Calculated properties

compound & symmetry & system & theory & remark & p-type carrier mobility at 300 K, perpendicular to the plane of applied strain [cm²/(V s)] & measured \\
\hline
InGaN₂ & R3̄m, no. 166 & -2% equibiaxial strain in (0001) & PBEsol on HSE06 bands with spin–orbit coupling & doubtful & 38.73 & - \\
wurtzite BP & - & +1.6% equibiaxial strain in (112̄0) & PBEsol on HSE06 bands with spin–orbit coupling & - & 5702 & unstrained BP (F-43m): hole mobility = 70 cm²/(V s) (300 K) \\